First-principles data

compound	symmetry	functional	result
Br₃CuPb	Cmcm	r2SCAN+rVV10	ΔEf -0.73 eV per atom
bismuth tribromide	C2/m	HSE06+D3	calculated bandgap energy 3.43 eV